{"compound": "monoclinic NaSbSe2", "space_group": "C2/c", "method": "r2SCAN+rVV10", "ρ [g/cm^3]": 4.76, "energy relative to competing phases [meV atom⁻¹]": -55, "E_coh [eV atom⁻¹]": 3.08, "experiment": "NaSbSe2 (β, NaCl type, high-temperature modification, Fm-3m): density = 4.68 g/cm³ (directly measured, not X-ray density)"}
{"compound": "tetragonal Al2BaS4", "space_group": "I422", "method": "DFT-r2SCAN", "ρ [g/cm^3]": 2.94, "energy relative to competing phases [meV atom⁻¹]": 11, "E_coh [eV atom⁻¹]": 4.73}
{"compound": "cubic As4La3Th", "space_group": "Pm-3m", "method": "DFT-r2SCAN", "ρ [g/cm^3]": 6.81, "energy relative to competing phases [meV atom⁻¹]": 13, "E_coh [eV atom⁻¹]": 5.45, "density of states at the Fermi level [per eV per atom]": 0.25}
{"compound": "RbBiF6", "space_group": "R-3", "method": "DFT-r2SCAN", "ρ [g/cm^3]": 5.07, "energy relative to competing phases [meV atom⁻¹]": -88, "E_coh [eV atom⁻¹]": 3.44}
{"compound": "monoclinic BrClNbO", "space_group": "C2", "method": "r2SCAN+rVV10", "ρ [g/cm^3]": 4.35, "energy relative to competing phases [meV atom⁻¹]": -2, "E_coh [eV atom⁻¹]": 5.06}
{"compound": "monoclinic Al12O21Sr8Te2", "space_group": "Cm", "method": "DFT-r2SCAN", "ρ [g/cm^3]": 3.37, "energy relative to competing phases [meV atom⁻¹]": 49, "E_coh [eV atom⁻¹]": 5.84}
{"compound": "trigonal BaPt2Ra3", "space_group": "P-3m1", "method": "DFT-r2SCAN", "ρ [g/cm^3]": 6.86, "energy relative to competing phases [meV atom⁻¹]": 3, "E_coh [eV atom⁻¹]": 3.63, "density of states at the Fermi level [per eV per atom]": 0.44}
{"compound": "thortveitite-type Mg2O7P2", "method": "DFT-r2SCAN", "ρ [g/cm^3]": 3.15, "energy relative to competing phases [meV atom⁻¹]": -20, "E_coh [eV atom⁻¹]": 5.50, "experiment": "Mg2O7P2 (monoclinic, P21/c): density = 3.06 g/cm³"}
{"compound": "Nb3Co3Ni17P6", "space_group": "R3m", "method": "DFT-r2SCAN", "ρ [g/cm^3]": 8.25, "energy relative to competing phases [meV atom⁻¹]": 42, "E_coh [eV atom⁻¹]": 5.02, "density of states at the Fermi level [per eV per atom]": 0.48}
{"compound": "orthorhombic Br2HfO", "space_group": "Imm2", "method": "r2SCAN+rVV10", "ρ [g/cm^3]": 6.04, "E_coh [eV atom⁻¹]": 5.39}
{"compound": "hexagonal Cl5Sb", "space_group": "P63/mmc", "method": "r2SCAN+D4", "ρ [g/cm^3]": 2.64, "energy relative to competing phases [meV atom⁻¹]": 22}
{"compound": "trigonal ClHf2N2", "space_group": "P-3m1", "method": "r2SCAN+rVV10", "ρ [g/cm^3]": 9.11, "E_coh [eV atom⁻¹]": 6.68, "density of states at the Fermi level [per eV per atom]": 0.459}
{"compound": "cubic LiMgRhSn", "space_group": "F-43m", "method": "DFT-r2SCAN", "ρ [g/cm^3]": 6.49, "energy relative to competing phases [meV atom⁻¹]": -14, "E_coh [eV atom⁻¹]": 3.55, "density of states at the Fermi level [per eV per atom]": 0.39}
{"compound": "C15 Fe2Zr", "method": "DFT-r2SCAN", "ρ [g/cm^3]": 7.53, "energy relative to competing phases [meV atom⁻¹]": -86, "E_coh [eV atom⁻¹]": 5.21, "density of states at the Fermi level [per eV per atom]": 0.60, "experiment": "density = 7.7 g/cm³"}
{"compound": "tetragonal O5Rb4U", "space_group": "I4", "method": "DFT-r2SCAN", "ρ [g/cm^3]": 5.24, "energy relative to competing phases [meV atom⁻¹]": 37, "E_coh [eV atom⁻¹]": 4.64}
{"compound": "B-O5V2", "method": "DFT-r2SCAN", "ρ [g/cm^3]": 4.23, "energy relative to competing phases [meV atom⁻¹]": 47, "E_coh [eV atom⁻¹]": 5.79, "experiment": "O5V2 (Pmmn): density = 3.357 g/cm³, cohesive energy = 5.56 eV per atom"}